crystal & space group & functional & electron-phonon interaction constant λ \\
\hline
SnBa₂Sb₂ & Immm, orthorhombic & linear response in PBEsol & 0.75 \\
Cu₂Yb & Imma, orthorhombic & linear response in PBEsol & 0.11 \\